{"compound": "rhombohedral BeCaF17H4Li3Lu3N", "space_group": "R3, #146", "method": "HSE06 hybrid DFT", "computed minimum direct energy gap [eV]": 9.04}
{"compound": "HfNF", "space_group": "Imma", "method": "r2SCAN meta-GGA", "computed minimum direct energy gap [eV]": 2.19}